DFT results

compound  symmetry  system  method  result
ScO  R-3m  (11-20) surface, 4.9 Å film  GGA-PBEsol  surface energy per unit area 1.28 J m-2
ScPtGa  No. 62  (010) surface plane, 8.7 Å film  HSE06 hybrid DFT  density of states within about 0.2 eV of the Fermi energy 0.396 states/eV per atom